The 193Ir Mössbauer parameters of LaRhIrSb2 [No. 129] was studied in r2SCAN, where its quadrupole splitting (Ir) equals -0.75 mm/s, its field gradient Vzz (Ir) equals -4.87 ×10²¹ V/m² and its field gradient's asymmetry (Ir) equals 0.00.

Within r2SCAN, the 197Au Mössbauer parameters of Li2PdAuCd4 [No. 123] is found to have a quadrupole splitting (Au) of -0.05 mm/s.

The 197Au Mössbauer parameters of BaAu2GaSn [No. 119] was studied in r2SCAN, where its quadrupole splitting (Au) equals 0.91 mm/s, its field gradient Vzz (Au) equals 8.56 ×10²¹ V/m² and its field gradient's asymmetry (Au) equals 0.17.

Within r2SCAN, the 197Au Mössbauer spectrum of CoAuSnSe3 [Cmcm] is found to have a quadrupole splitting (Au) of -3.45 mm/s, a field gradient Vzz (Au) of -32.5 ×10²¹ V/m² and a field gradient's asymmetry (Au) of 0.07.